Calculations on Se on the Zn site (SeZn) in ZnSe (net charge 0 e) with DFT (r2SCAN) (remark: such values missed their lab check, which had only other elements) yield an initial-state Se 3d binding-energy shift from the perfect crystal (one atom 0.0 Å from the defect's centre) of 0.95 eV, an initial-state Se 3d binding-energy shift from the perfect crystal (mean over 3 atoms 2.6 Å from the defect's centre) of 0.38 eV, an initial-state Se 3d binding-energy shift from the perfect crystal (one atom 3.3 Å from the defect's centre) of -0.89 eV, an initial-state Zn 2p binding-energy shift from the perfect crystal (mean over 3 atoms 3.5 Å from the defect's centre) of 0.01 eV, an initial-state Se 3d binding-energy shift from the perfect crystal (mean over 3 atoms 4.0 Å from the defect's centre) of 0.05 eV and an initial-state Zn 2p binding-energy shift from the perfect crystal (mean over 5 atoms 4.2 Å from the defect's centre) of 0.10 eV.